Formula & System & Functional & Remark & Initial-state O 1s core-level binding energy shift relative to the O average in the defect-free film [eV] & Initial-state chemical shift of the O 1s XPS binding energy from the same atom's defect-free value [eV] \\
\hline
amorphous In-Ga-Zn oxide (In:Ga:Zn = 3:1:2) & O atom (bonded to 2 Ga and 2 Zn; 3.07 Å from the defect) at interstitial H (charge -1; as H on metal; nearest metals Zn at 1.7 Å, Zn at 1.7 Å, In at 3.0 Å, In at 3.2 Å and Ga at 3.3 Å) & r²SCAN & not checked against measurements; a learned potential made the glass; the structure isn't a minimum in HSE06; usually not the lowest form at this charge; includes a lasting rearrangement of the glass; without the cell's charged background, about 0.2 eV higher per unit of positive charge; with the core hole its sign may differ & 0.28 & -0.14 \\
amorphous phase of In-Ga-Zn-O with 2:1:2 cation stoichiometry & O atom (bonded to 1 Ga and 2 Zn; 3.86 Å from the defect) at an O vacancy (charge +2; the missing O was bonded to 3 In and 1 Zn; nearest metals In at 2.1 Å, Zn at 2.1 Å, In at 2.3 Å, In at 2.7 Å and In at 3.3 Å) & r²SCAN & not checked against measurements; a learned potential made the glass; without the cell's charged background, about 0.2 eV higher per unit of positive charge; with the core hole its sign may differ & -0.63 & -0.32 \\
underdense amorphous InGaZnO$_{4}$ of density 5.53 g/cm³ & O atom (bonded to 1 In, 1 Ga and 2 Zn; 3.28 Å from the defect) at interstitial H (charge -1; as a hydroxyl; nearest metals Zn at 2.5 Å, Zn at 2.5 Å, In at 2.6 Å, Ga at 2.7 Å and Ga at 2.9 Å) & r²SCAN & not checked against measurements; a learned potential made the glass; metals trap two of the electrons, and in HSE06 such forms are almost never as stable as charge +1; without the cell's charged background, about 0.2 eV higher per unit of positive charge; with the core hole its sign may differ & 0.10 & 0.05 \\
amorphous In$_{2}$O$_{3}$ & O atom (bonded to 4 In; 3.17 Å from the defect) (the higher in shift of 2 such) at an O vacancy (charge +2; the missing O was bonded to 3 In; nearest metals In at 2.2 Å, In at 2.4 Å, In at 2.6 Å, In at 3.2 Å and In at 3.6 Å) & r²SCAN & not checked against measurements; a learned potential made the glass; without the cell's charged background, about 0.2 eV higher per unit of positive charge; with the core hole its sign may differ & 0.72 & 0.20 \\
amorphous Ga-Zn oxide (Ga:Zn = 5:1) & O atom (bonded to 2 Ga and 2 Zn; 3.01 Å from the defect) at interstitial H (charge +1; as a hydroxyl; nearest metals Zn at 2.4 Å, Ga at 2.6 Å, Ga at 2.6 Å, Zn at 2.8 Å and Zn at 2.8 Å) & r²SCAN & not checked against measurements; a learned potential made the glass; without the cell's charged background, about 0.2 eV higher per unit of positive charge; with the core hole its sign may differ & 0.61 & 0.16 \\
amorphous In-Ga-Zn oxide (In:Ga:Zn = 3:1:1) & O atom (bonded to 3 In; 2.18 Å from the defect) at an O vacancy (charge 0; the missing O was bonded to 2 In and 1 Zn; nearest metals In at 2.0 Å, Zn at 2.1 Å, In at 2.6 Å, In at 2.7 Å and Ga at 3.4 Å) & r²SCAN & not checked against measurements; a learned potential made the glass; it may ionize in a larger cell; with the core hole its sign may differ & -0.20 & 0.18 \\
amorphous phase of In-Ga-Zn-O with 5:1:3 cation stoichiometry & O atom (bonded to 3 In and 1 Zn; 3.21 Å from the defect) at an O vacancy holding one H (charge +1; as H on metal; the missing O was bonded to 2 In and 1 Zn; nearest metals In at 2.1 Å, In at 2.1 Å, Zn at 2.2 Å, In at 3.2 Å and Zn at 3.2 Å) & r²SCAN & not checked against measurements; a learned potential made the glass; without the cell's charged background, about 0.2 eV higher per unit of positive charge; with the core hole its sign may differ & -0.07 & 0.06 \\
amorphous ternary oxide containing indium and gallium in a mole ratio of 1 to 1 & O atom (bonded to 2 In and 1 Ga; to 3 In and 1 Ga without the defect; 2.12 Å from the defect) at an O vacancy (charge +2; the missing O was bonded to 2 In and 1 Ga; nearest metals In at 2.1 Å, In at 2.7 Å, Ga at 3.0 Å, Ga at 3.1 Å and Ga at 3.2 Å) & r²SCAN & not checked against measurements; a learned potential made the glass; includes a lasting rearrangement of the glass; without the cell's charged background, about 0.2 eV higher per unit of positive charge; with the core hole its sign may differ & 0.02 & 0.00 \\